Calculated properties

Ba3Mg2ZnB3O9F3 (#146) | PBE | lattice parameter along the a axis 8.958 Å | lattice constant c 12.70 Å | mass density 4.288 g cm⁻³ | nearest-neighbor distance averaged over all atoms 1.764 Å
zinc-blende BP (F-43m), +2.25% biaxial strain in the (001) plane, other dimensions held | r2SCAN+D3(BJ)-ATM | strain-induced change in total energy 15.44 meV/atom | average in-plane stress (σxx + σyy)/2 (tensile > 0) 9.075 GPa